ThCaAs₂ [R3̄m] by HSE06 -> calculated Eg (direct) 1.25 eV
AuCaCl₃ [P2/m] by r2SCAN+rVV10 -> volume per atom 29 Å^3/atom
TaHg₂NaF₈ [P3̄1c] by HSE06 -> formation enthalpy -2.6 eV per atom
CaNiSb [F-43m] by r2SCAN+rVV10 -> net spin moment 0.0 μB per atom